{"formula": "gaseous CuH(hfac)", "case": "name: (hexafluoroacetylacetonato)hydridocopper", "xc": "ωB97X-D3(BJ)", "zero-point energy [eV]": 2.039}
{"formula": "Si(100) 2×1 with both atoms of every dimer bearing one Cl", "case": "etch step (*Si)2(*SiCl)Si• + Br2(g) → (*Si)2(*SiCl)SiBr + Br(g) (the dangling bond taking Br from Br2), 1.18 nm² surface cell", "xc": "r2SCAN+rVV10", "remark": "this method missed its lab check on barriers; no saddle was found; semilocal DFT tends to lower or remove radicals' barriers", "activation barrier (from the start of the path) [eV]": 0.00, "overall barrier (largest rise from any state to a later one, desorption included) [eV]": 0.35}
{"formula": "Re on Ti's site in free-standing monolayer TiS3", "xc": "r2SCAN+rVV10", "remark": "a shallow level, mostly set by the cell's size; depends on the cell's size; such values missed their lab check", "transition level above valence band (+1/0) [eV]": 0.28, "transition level below conduction band (+1/0) [eV]": 0.24, "transition level relative to the vacuum level (+1/0) [eV]": -5.31}
{"formula": "CH₂CCHCCH* dissociation to CHCCHCCH* + H* on the IrAl(110) surface exposing both Al and Ir", "xc": "harmonic transition-state theory on optB88-vdW//rev-vdW-DF2", "remark": "the same calculation in rev-vdW-DF2 missed its lab check on barriers", "log10 of the forward rate constant in s⁻¹ (200 °C)": 7.3, "log10 of the forward rate constant in s⁻¹ (300 °C)": 8.3, "log10 of the forward rate constant in s⁻¹ (400 °C)": 9.0, "log10 of the backward rate constant in s⁻¹ (300 °C, per site at unit coverages)": 6.6, "log10 of the reaction probability per collision from the gas (300 °C)": 0.0}